Computed values

Task: estimate the HSE06 at r2SCAN's lattice result for substitutional P on the Si site neighboring substitutional Ti on the Hf site (P(Si)–Ti(Hf)) in hafnon (hafnium silicate) (C1 geometry, q = -2).
Answer: ⟨d(P–O)⟩ over 3 O neighbors of the defect P 1.569 angstrom